First-principles data

r²SCAN run on tetragonal Pt4Cu5Al [P4/m, No. 83] finished: density = 14.12 g/cc, energy above the convex hull of competing phases = 18 meV/atom, cohesive energy of the solid = 4.96 eV atom⁻¹, electronic density of states at the Fermi level N(E_F) = 0.37 per eV per atom
r²SCAN run on rhombohedral CsAsS2 [R3m, No. 160] finished: ΔE_f = -0.73 eV atom⁻¹
r²SCAN (on a learned potential's structures, which DFT didn't relax again where its forces were small, with any size correction from that potential's own relaxations) run on hexagonal WBe2C2 [P63/mmc, No. 194], ion: Be, by: vacancy, directions: 1 finished: beryllium vacancy migration energy = 0.84 eV
r²SCAN run on rhombohedral EuPdAg4 [R3m, No. 160] (remark: the magnetic order is undecided) finished: total magnetic moment per atom = 0.00 Bohr magnetons per atom